First-principles data

gallium(III) nitride, F substitutional on N neighboring a Mn substitutional on Ga, charge +1, spin 5/2, about Cs symmetry, nucleus: Mn with 3 N at 2.02 to 2.03 Å and 1 F at 2.29 Å, part of the defect and with the most spin
functional: DD-PBE0 on HSE06 geometries
remark: not checked against measurements
⁵⁵Mn quadrupole coupling constant CQ: 109 MHz

aluminum nitride, Mn substitutional on Al, charge +2, spin 1, about C3v symmetry, nucleus: Mn with 4 N at 1.80 to 1.81 Å, part of the defect and with the most spin
functional: PBEsol on HSE06 geometries
remark: not checked against measurements
⁵⁵Mn quadrupole coupling constant CQ: 2.47 MHz